Computed values

1. Al4PAsSb2 [R3m], +2.4% shear strain between [1-100] and [11-20]: PET-MAD-S 1.6 (machine-learned potential) (remark: without LO-TO splitting) highest zone-center phonon frequency 422 cm⁻¹
2. monoclinic ZnSeF [C2], biaxially strained by +2.4% in the (001) plane: DFT (PBEsol) (remark: without LO-TO splitting) highest zone-center phonon frequency 496 cm⁻¹
3. monoclinic Zn₃PI₃ [Pm]: r²SCAN+D4 (remark: without LO-TO splitting) highest zone-center phonon frequency 385 cm⁻¹
4. hexagonal Ti₂GeN [P6₃/mmc]: optB88-vdW (remark: without LO-TO splitting) highest zone-center phonon frequency 562 cm⁻¹
5. trigonal silver copper fluoride (AgCuF₆) [P312], +1.2% [112̄0]/[11̄00] shear strain: HSE06 hybrid DFT (remark: without LO-TO splitting) highest zone-center phonon frequency 527 cm⁻¹
6. hexagonal Co₃N: DFT (PBEsol) (remark: without LO-TO splitting) highest zone-center phonon frequency 592 cm⁻¹
7. orthorhombic hafnium zirconium nickel boride (HfZrNi₄B₄) [Cmmm], +1.2% [001]/[010] shear strain: PET-MAD-S 1.6 (machine-learned potential) (remark: without LO-TO splitting) highest zone-center phonon frequency 547 cm⁻¹
8. Ag4NiAu [P4/mmm], on the lattice of Rh4NiAu: r2SCAN meta-GGA (remark: without LO-TO splitting) highest zone-center phonon frequency 287 cm⁻¹